At the B3LYP-D4/C-PCM level, the second transition state in the aqueous cleavage of the Si-C bond of Si(OH)-CH2 at a corner of the cage Si4(CH2)6, whose other corners bear H (a cluster model of SiC) by OH⁻ (3 further explicit waters, etchant at 1 mol/L, associative path; at this point: Si-C breaks and H transfer) shows a Si-C bond distance (bond to the leaving group) of 2.833 Å and an imaginary frequency (absolute value) of 238 cm-1.